Simulation summary

clean Co(0001) single-crystal surface, ordered monolayer of the thiol C12H26S (R-SH → RS* + ½ H2, R = dodecyl), 4.76 molecules per nm², 1 per cell
functional: r2SCAN+rVV10 on rev-vdW-DF2 geometries
remark: not checked against measurements; uncertain by about 0.2 μB
spin moment change Δm$_s$ of the FM slab on coating: 0.0 μB per molecule

clean Ni(111) single-crystal surface, ordered monolayer of the phosphonic acid C12H27O3P (R-PO(OH)2 → RPO3H* + ½ H2, R = dodecyl), 3.85 molecules per nm², 1 per cell
functional: rev-vdW-DF2
remark: not checked against measurements; uncertain by about 0.2 μB
spin moment change Δm$_s$ of the FM slab on coating: 0.2 μB per molecule